Computed values

[ωB97X-D3(BJ)] gaseous Mg(OH)(acac)⁺, doublet, cation of: (acetylacetonato)(hydroxo)magnesium: Hirshfeld charge q(Mg) = 0.76 e, q_Hirshfeld(OH) = -0.36 e, Hirshfeld charge on the acac ligand = 0.61 e, Hirshfeld spin on Mg = 0.01, Hirshfeld spin population of the OH ligand = 0.00, Hirshfeld spin population on the acetylacetonato ligand = 0.99